DFT results

At the HSE06 level, titanium at an interstitial site in A-type La<sub>2</sub>O<sub>3</sub> (remark: a lower state may be missing; a further charge may be stable; this method missed its lab check) shows a highest stable charge of 4 e and a lowest stable charge of -2 e.

At the ωB97M-V/SMD//B3LYP-D4 level, the Si–N bond-breaking reaction of Si(NH<sub>2</sub>)<sub>2</sub>(OH)-NHSiH<sub>3</sub> (a cluster representing silicon nitride) with HF and HCl in water (3 more waters included explicitly, 1 mol dm⁻³ etchant with its components already associated, proceeds associatively) (remark: this method missed its lab check; the vibrations don't confirm a saddle) shows a Gibbs energy of the second transition state relative to the separated reactants (Si-O forms, 25 °C) of -87.1 kJ/mol.

According to r2SCAN+rVV10//rev-vdW-DF2, the reaction TaH3(Cp)* → TaH3* + (Cp)* on N-terminated ε-TaN(10-11) (remark: this method puts whole depositions too far uphill) has a reaction energy (each species adsorbed separately) of 0.70 eV.

At the a collision-limit estimate on PBE0-D3(BJ) level, the gas-phase reaction P(vinyl)Cl2 → PCl2 + vinyl (remark: not checked against measurements) shows a log10 of an upper bound on the high-pressure rate constant in s⁻¹ (200 °C) of -15.9, a log10 of an upper bound on the high-pressure rate constant in s⁻¹ (300 °C) of -9.8 and a log10 of an upper bound on the high-pressure rate constant in s⁻¹ (400 °C) of -5.5.

According to HSE06 on r2SCAN geometries, an O atom (bonded to 1 In and 2 Ga; to 2 In and 2 Ga without the defect; 3.33 Å from the defect) at interstitial H (charge -1; as a hydroxyl; nearest metals In at 2.6 Å, In at 2.8 Å, Ga at 2.9 Å, Ga at 3.0 Å and Ga at 3.4 Å) in a-In-Ga-O (cation ratio In:Ga = 1:2) (remark: such values missed their lab check; a learned potential made the glass; metals trap two of the electrons, and in HSE06 such forms are almost never as stable as charge +1; the sign means little, as η is near 1) has a quadrupole coupling C_Q of ¹⁷O of 3.96 MHz.

According to PW6B95-D3(BJ)//ωB97X-D3(BJ), the product complex of the gas-phase ligand exchange Al(C2H5)3 + SiH2Cl2 → Al(C2H5)2Cl + SiH2ClCH2CH3 (singlet) (remark: not checked against measurements) has an enthalpy at 298 K relative to the separated reactants of -140.6 kJ/mol.

At the DD-RSH-CAM level, interstitial Cu in B-Ta2O5 (space group C2/c) (remark: a lower state may be missing; this method missed its lab check on levels) shows a zero phonon line (hole capture at charge +1) of 4.21 eV, a relaxation energy (hole capture at charge +1) of 1.36 eV, a mean phonon energy (hole capture at charge +1) of 54 meV, a classical barrier to nonradiative capture (hole capture at charge +1) of 1.49 eV, an emission peak if radiative (hole capture at charge +1) of 2.85 eV and an emission width at 300 K (hole capture at charge +1) of 0.72 eV.

According to PBEsol ΔSCF on r2SCAN geometries, a Ti atom (bonded to 1 C at 2.10 Å, 1 O at 2.54 Å, 3 Al at 2.82 to 2.91 Å and 1 Hf at 3.27 Å; in the electrode's outer plane) in a stack of Ti<sub>3</sub>AlC(001)/m-HfO<sub>2</sub>(001)/Ti<sub>3</sub>AlC(001) stack (remark: atoms' shifts narrowly missed their lab check; one small model of the interface; the stack's own moments are left out) has a core-level Ti 2p3/2 binding energy (from the Fermi level, calibrated to one measured line) of 454.78 eV, a core-level Ti 2p binding-energy shift (relative to the mean line inside the electrode) of 0.19 eV, an initial-state part of the Ti 2p shift (relative to the mean line inside the electrode) of 0.41 eV and a final-state (screening) part of the Ti 2p shift (relative to the mean line inside the electrode) of -0.22 eV.

At the PBEsol on rescaled r2SCAN geometries level, a freestanding [111]-oriented nanowire, 0.57 nm in diameter, of Ta (space group Im-3m, No. 229) (4 atoms per unit cell, T = 300 K, transport along the wire axis) (remark: not checked against measurements; partly reconstructed from the ideal cut) shows a ballistic conductance (Fermi level shifted by -0.2 eV) of 5.73 G₀, a ballistic conductance (Fermi level shifted by -0.1 eV) of 5.11 G₀, a ballistic conductance (Fermi level shifted by +0.1 eV) of 5.45 G₀ and a ballistic conductance (Fermi level shifted by +0.2 eV) of 4.62 G₀.

At the transition-state theory on rev-vdW-DF2//r2SCAN+rVV10 level, the reaction MoO2Cl2 → MoOCl2* + O* (dissociative adsorption) on pristine Pt(111) surface (slab model with a 1.07 nm² lateral cell) (remark: r2SCAN+rVV10 missed its lab check on barriers; its electronic state is in doubt; other bonds change too) shows a log10 of the rate of crossing the barrier in s⁻¹ (from the gas at 1 Torr, per free site, 100 °C) of -0.3, a log10 of the rate of crossing the barrier in s⁻¹ (from the gas at 1 Torr, per free site, 200 °C) of -0.2, a log10 of the rate of crossing the barrier in s⁻¹ (from the gas at 1 Torr, per free site, 300 °C) of -0.1 and a log10 of the rate of crossing the barrier in s⁻¹ (from the gas at 1 Torr, per free site, 400 °C) of -0.1.

According to HSE06, an As dangling bond (backed by one As, one Ga and one In) near the interface of Al2O3 on As-terminated In0.5Ga0.5As(001) (1.4 Å into the In0.5Ga0.5As from interface 2, the lower As-terminated (001) face of In0.5Ga0.5As against Al2O3, total charge +1, reaction: As-H + H in a bond of the channel → bare As + H2) (remark: one path at one site in one model; the bonds that change differ from those named; an end point may not be fully relaxed; the path dips below its end; the reactants have a lower arrangement; the products have a lower arrangement; not checked against measurements) has a reaction energy (final less initial state) of 0.66 eV.

According to GGA-PBEsol, the Σ37 (750)[001] symmetric tilt grain boundary in bcc Nb (remark: not checked against measurements) has a work of separation of 4.01 J/m².

According to harmonic transition-state theory on r2SCAN+rVV10//rev-vdW-DF2, the CH(a) + O(a) → OH(a) + C(a) step at the tungsten (110) surface (remark: the same calculation in rev-vdW-DF2 missed its lab check on barriers) has a log10 of the forward rate constant in s⁻¹ (200 °C, per site at unit coverages) of -11.3, a log10 of the forward rate constant in s⁻¹ (300 °C, per site at unit coverages) of -7.1, a log10 of the forward rate constant in s⁻¹ (400 °C, per site at unit coverages) of -4.1 and a log10 of the backward rate constant in s⁻¹ (300 °C, per site at unit coverages) of 5.7.

At the ωB97M-V//r2SCAN+rVV10 with a CCSD(T) cluster correction level, the reaction O-H* + AlEt3 → O-AlEt2* + C2H6 (first ligand exchange) on α-cristobalite SiO<sub>2</sub>(101) with 4.9 Q3 silanols (single Si-OH) per nm² (slab model with a 1.63 nm² lateral cell) (remark: not checked against measurements) shows an adsorption energy before reaction (negative if bound) of -1.35 eV, a reaction energy (from the separated reactants to the separated products) of -2.18 eV, a reaction energy (from the separated reactants to the adsorbed products, before desorption) of -2.54 eV and a desorption energy of the gaseous product of 0.36 eV.

According to transition-state theory on rev-vdW-DF2//r2SCAN+rVV10, the reaction [C2H2N3]* + HfCl4 → Cl* + [C2H2N3]HfCl3 at a full inhibitor layer of 1,2,4-triazole (bound by triazole + NH2* → C2H2N3* + NH3; 3.4 per nm²) on amorphous Si<sub>3</sub>N<sub>4</sub> with 4.3×10¹⁴ cm⁻² NH<sub>2</sub> and 4.3×10¹⁴ cm⁻² NH (1.16 nm² supercell, gas pressure 10 Pa) (remark: not checked against measurements; its edge-sharing tetrahedra may be unusually reactive; one patch of a glass that a learned potential made; the slab has a lower form; with estimated vibrations) has a log10 of the net rate per site in s⁻¹, ignoring competing reactions (150 °C) of -13.3, a log10 of the net rate per site in s⁻¹, ignoring competing reactions (250 °C) of -9.4 and a log10 of the net rate per site in s⁻¹, ignoring competing reactions (350 °C) of -8.1.

At the LDA level, perovskite-type SrHfO<sub>3</sub> in which scandium replaces 1 of the hafnium atoms and fluorine replaces 1 of the oxygen atoms in 8 formula units (stress-free P1 cell, most stable ordering found, pseudocubic frame with a ≤ b ≤ c) (remark: the same calculation in r2SCAN+rVV10 missed its lab check) shows a soft-mode frequency along a of 133 cm-1, a soft-mode frequency along b of 203 cm-1, a soft-mode frequency along c of 218 cm-1, a soft-mode share of the ionic permittivity along a of 0.13, a soft-mode share of the ionic permittivity along b of 0.12 and a soft-mode share of the ionic permittivity along c of 0.08.

According to optB88-vdW//r2SCAN+rVV10, the reaction Mo(NtBu)2(NMe2)2 → Mo(NtBu)(NMe2)2* + NtBu* (Mo(NtBu)2(NMe2)2 = bis(tert-butylimido)bis(dimethylamido)molybdenum) at a full inhibitor layer of butanethiol (bound by BuSH → C4H9S* + ½ H2; 5.9 per nm²), less one molecule per cell, on pristine Mo(110) (1.54 nm² of surface per supercell) (remark: not checked against measurements; a surface atom is drawn up, over an unknown barrier; from a constrained structure, not a true saddle; its electronic state is in doubt) has a transition-state energy (relative to the separated reactants) of 5.38 eV, an activation barrier (from the adsorbed state) of 6.41 eV and a shift of the transition-state energy by the inhibitor (inhibited less uninhibited surface, each at its best site) of 9.60 eV.

At the TASK on r2SCAN geometries level, the P42/mnm phase of SnO<sub>2</sub> in which silicon substitutes for 2.08% of the tin atoms (5.7×10²⁰ dopants per cm³) (periodic dopants in the neutral charge state, lattice vectors of the r2SCAN-relaxed undoped host, spin-orbit effects omitted) (remark: not checked against measurements) shows a dopant scattering potential for electrons (rms matrix element times cell volume, between states 0.57 Å⁻¹ apart and 1.07 eV from the band edge) of 51 eV Å³.

At the HSE06 level, polar orthorhombic Hf<sub>0.5</sub>Zr<sub>0.5</sub>O<sub>2</sub> (space group Pca2_1) with 6.25% of the cations replaced by Lu and 6.25% by Ta (at zero stress, single quasirandom Hf<sub>14</sub>Zr<sub>14</sub>Lu<sub>2</sub>Ta<sub>2</sub>O<sub>64</sub> supercell without domain walls, tensor axes: 1 long axis, 3 along P (P = 0 in fluorite)) (remark: not checked against measurements) shows a piezoelectric constant e33 of -1.33 C/m², a piezoelectric constant e31 of -2.03 C/m², a piezoelectric constant e32 of -1.56 C/m², a piezoelectric constant e15 of -0.32 C/m² and a piezoelectric constant e24 of 0.60 C/m².

At the r²SCAN level, an O atom (neighbours Ga at 1.87 Å (which has 5 O), Zn at 1.97 Å (4 O), In at 2.07 Å (6 O), Zn at 2.32 Å (4 O); 3.83 Å from the defect) at interstitial H (charge -1; as H on metal; nearest metals Zn at 1.7 Å, Zn at 1.7 Å, In at 3.0 Å, In at 3.2 Å and Ga at 3.3 Å) in amorphous In-Ga-Zn oxide (In:Ga:Zn = 3:1:2) (remark: such values missed their lab check; a learned potential made the glass; the structure isn't a minimum in HSE06; usually not the lowest form at this charge; includes a lasting rearrangement of the glass) shows a quadrupole coupling C_Q of ¹⁷O of -2.98 MHz and a field-gradient asymmetry η of 0.58.

At the PBEsol on rescaled r2SCAN geometries level, cleavage along a (111) plane doped with Mn at Cu sites in Cu (space group Fm-3m, No. 225) (manganese sheet concentration 4.52/nm², equivalent to 1 in every 4 primitive planar cells, neutral supercell, split at an interlayer distance of 2.06 Å) (remark: not checked against measurements) shows a change in the rigid work of separation per Mn atom (from the pure crystal's) of -0.01 eV, a peak traction (in rigid separation, estimated at r2SCAN's peak opening) of 23.5 GPa and a relative change in the peak traction (from the pure crystal's, estimated at r2SCAN's peak opening) of -0.8 %.

According to HSE06 on r2SCAN+rVV10 geometries, dysprosium-doped wurtzite GaN (25% of cation sites) (no applied stress, one quasirandom Ga<sub>36</sub>Dy<sub>12</sub>N<sub>48</sub> supercell, lowest-energy route found for polarity inversion of 48 f.u., path unconstrained) (remark: 4f levels left out) has a calculated band gap (at the transition state) of 2.63 eV.

At the r2SCAN-D4/SMD//B3LYP-D4 level, Ge–Sn hydrolysis (cluster: Ge(OH)<sub>3</sub>-SnH<sub>3</sub>, model for: GeSn, reagent and solvent: water) (neat H₂O, associative path, 3 added explicit H₂O) (remark: this method missed its lab check) shows a Gibbs energy of the reactant complex relative to the separated reactants (25 °C) of 11.7 kJ/mol, a Gibbs energy of the first intermediate relative to the separated reactants (adduct, 25 °C) of 74.7 kJ/mol, a Gibbs energy of the second transition state relative to the separated reactants (Ge-Sn breaks, 25 °C) of 111.9 kJ/mol, a Gibbs energy of the second intermediate relative to the separated reactants (with the bond broken and a new group on the center, 25 °C) of 100.8 kJ/mol, a Gibbs energy of the third transition state relative to the separated reactants (H transfer, 25 °C) of 116.0 kJ/mol and a Gibbs energy of the product complex relative to the separated reactants (25 °C) of 30.1 kJ/mol.

At the scalar-relativistic r2SCAN level, a two-atom system of uncharged Li and I in free space (most stable electronic state found, plus sign indicates excess positive charge on the I side) shows a dipole moment (0.35 Å apart) of -0.95 D, a dipole moment (0.4 Å apart) of -1.79 D, a dipole moment (0.45 Å apart) of -2.23 D, a dipole moment (0.5 Å apart) of 0.30 D, a dipole moment (0.6 Å apart) of 1.50 D and a dipole moment (0.7 Å apart) of 1.58 D.